First-principles data

With rev-vdW-DF2, we obtain for the (CH3)3CN adsorbate on Mo(110) a shortest interfacial N–Mo bond, adsorbate N to surface Mo of 2.09 Å, a C-C bond length of the adsorbed species of 1.53 Å and an intramolecular C–N bond length of the adsorbed species of 1.50 Å.